crystal  case  method  remark  mean length of the stretching bonds [Å]
hydroxylated bixbyite Y₂O₃(111) surface with 3.1 bridging OH/nm²  band of the antisymmetric Si-C stretch of CH3 bonded to Si (mixed with the rock of CH3 bonded to Si; 2 modes per cell) at the reacting site after the step O-H* + SiMe3(NMe2) → O-SiMe3* + HNMe2, 1.9 nm² cell  PBEsol  the product may have lower forms  1.881